Compound, Symmetry, Case, Functional, Remark, Result
"slab model of the orthorhombic Pca21 HfO2 (001) surface (free-standing, 4 cation layers)", -, "polar axis c, 1×2 cell, with 1 × (O²⁻ added on the positive face and O²⁻ taken off on the negative face) per 52 Å² cell, faces named by its polarization as cut", HSE06 on r2SCAN+rVV10 geometries, "not checked against measurements; the film left that phase as it relaxed, and what it became depends on the search; the k-mesh can miss a band edge", ionisation energy EI on the P+ side 8.13 eV; ionization energy (IE) at the face with negative polarization charge 7.83 eV; depth of the conduction band minimum below the vacuum level of the positive polar face 3.39 eV; P− surface electron affinity 3.10 eV; calculated band gap (counting any surface states) 4.74 eV
InGaZnO4 with an amorphous structure, -, "O atom (bonded to 2 In and 1 Zn at 1.91 to 2.10 Å), defect-free, quenched sample 6", HSE06 on r2SCAN geometries, such values missed their lab check; a learned potential made the glass, ¹⁷O quadrupolar coupling constant C_Q 5.67 MHz
"model SiOCH: methylated a-SiO2, 2.8 Si-CH3 nm⁻², 1.4 OH nm⁻²", -, "reaction Mo(CO)6 → Mo(CO)5* + CO, 1.45 nm² cell, gas at 10 Pa", transition-state theory on optB88-vdW//r2SCAN+rVV10, r2SCAN+rVV10 missed its lab check on sticking probabilities; one patch of a glass that a learned potential made; the slab may have a lower form, "log10 of the site-normalised net rate (s⁻¹) at 150 °C, parallel reactions not considered -6.8; log10 of the site-normalised net rate (s⁻¹) at 250 °C, parallel reactions not considered -5.4; log10 of the site-normalised net rate (s⁻¹) at 350 °C, parallel reactions not considered -4.4; log10 of the site-normalised net rate (s⁻¹) at 450 °C, parallel reactions not considered -3.7"
Zn7Mo, No. 225, r2SCAN structure, HSE06 + Boltzmann transport with a constant mean free path, not checked against measurements, "transverse orbital magnetoresistance Δρ/ρ at Bλ = 100 T nm (averaged over three axes) 1.1 %; transverse orbital magnetoresistance Δρ/ρ at Bλ = 1000 T nm (averaged over three axes) 37 %; relative resistivity change from orbital motion in a longitudinal magnetic field, averaged over three axes at Bℓ = 100 T nm 0.30 %; relative resistivity change from orbital motion in a longitudinal magnetic field, averaged over three axes at Bℓ = 1000 T nm 6.9 %"
gas-phase ligand-exchange reaction MoOCl4 + Al(C2H5)3 → MoO(C2H5)Cl3 + Al(C2H5)2Cl, -, -, PBE0-D3(BJ)//ωB97X-D3(BJ), not checked against measurements, enthalpy of reaction at 298 K -103.3 kJ/mol
anatase titania, No. 141, "Ga hopping between interstitial positions, path: the lowest for long-range travel, charge +3", DFT (r2SCAN), not checked against measurements, "minimum eigenvalue of ΔPij = Pij(saddle) − ⟨Pij(ground state)⟩, averaged over orientations, P being the elastic dipole tensor (positive for expansion) -6.5 eV; intermediate principal value of the saddle-point elastic dipole tensor relative to the orientation-averaged ground state (positive = expansive) 0.7 eV; highest principal value of the activation elastic dipole tensor (saddle point minus orientation-averaged ground state, positive for expansion) 4.2 eV"
a-InGaZnO (In:Ga:Zn = 1:3:2), -, "In atom (neighbours O at 2.05, 2.09, 2.10, 2.15 and 2.32 Å; nearest metal In at 3.20 Å; 4.94 Å from the defect) at an O vacancy (charge +1; the missing O was bonded to 2 Ga and 1 Zn; nearest metals Ga at 1.8 Å, Ga at 1.8 Å, Zn at 2.1 Å, Ga at 2.9 Å and Zn at 3.5 Å)", LAK on r2SCAN geometries, not checked against measurements; a learned potential made the glass; the isotropic part lacks core polarization; this form is never the stable one in HSE06, isotropic hyperfine interaction with the indium-115 nucleus 20.5 MHz; ¹¹⁵In A-tensor principal value (smallest by absolute value) 19.2 MHz; ¹¹⁵In hyperfine interaction along the principal axis of second-strongest coupling 19.4 MHz; principal value of A(¹¹⁵In) with the largest magnitude 22.9 MHz
Al(CH3) + H → Al + CH4 (all species adsorbed on Ru(10-15)), -, -, optB88-vdW//rev-vdW-DF2, the same calculation in rev-vdW-DF2 missed its lab check, ΔE‡ from the separately adsorbed reactants 1.40 eV
gaseous GaH(NH3)⁺, -, "doublet, cation of: amminehydridogallium", ωB97X-D3(BJ), -, energy of zero-point vibrations 1.198 eV; lowest normal-mode frequency (harmonic) 75 cm-1; largest harmonic wavenumber 3556 cm-1
interstitial O atom at the 48.9° asymmetric Σ51 grain boundary (1 -4 0)/(-10 -2 7) of bcc Mo, -, "site ranked 36 of 121 from the most stable by a learned potential, 0.81 solute atoms per nm²", DFT (r2SCAN), not checked against measurements, solute energy relative to that at its most favourable site in bulk Mo (negative values indicate a segregation tendency) -1.96 eV
"bare NiSi(010), in the setting Pnma, whose b is the shortest axis", -, "C atom (in C4H10AlO; bonded to 3 H and Al) of reacted AlMe2(OiPr) (split into C4H10AlO (on Ni and Si) and CH3 (on Si)), coverage 0.44 per nm²", RPBE ΔSCF on r2SCAN+rVV10 geometries, "not checked against measurements; the thin slab distorts; the surface is metastable, as it has a lower form; other products may be lower", "C 1s binding energy shift relative to C bonded to 3 H and Al in gas-phase dimethylaluminum isopropoxide, after adding the work function of the adsorbate-free surface -1.67 eV"
diamond cubic Si, Fd-3m, "Nb on Si's site, net spin 0 μB at charge +1 and 1 μB at charge 0", HISS, such values missed their lab check, "vertical optical emission energy, conduction band to defect, charge +1 before capture 0.59 eV; vertical excitation energy from the defect level to the CBM, initial charge state 0 1.28 eV; Eem^vert (h⁺ capture, initial q = 0) 0.14 eV; vertical valence-band-to-defect transition energy, initial charge +1 0.83 eV"